Calculated properties

zinc-blende GaAs (F-43m), O on As's site next to Si on As's site, charge -1, spin 1/2, about C1 symmetry by DD-PBE0 on HSE06 geometries (remark: this charge is never the stable one) -> total net spin on arsenic atoms 0.32 electrons, total net spin on gallium atoms 0.58 electrons, total net spin on oxygen atoms 0.08 electrons, total net spin on silicon atoms 0.01 electrons
4H-SiC (P63mc), As on Si's site next to Cl on C's site, 4H polytype, charge +1, spin 1/2, on the hexagonal site of C and the hexagonal site of Si, about Cs symmetry by PBEsol on HSE06 geometries -> total net spin on arsenic atoms 0.00 electrons, total net spin on carbon atoms 0.28 electrons, total net spin on chlorine atoms 0.02 electrons, total net spin on silicon atoms 0.69 electrons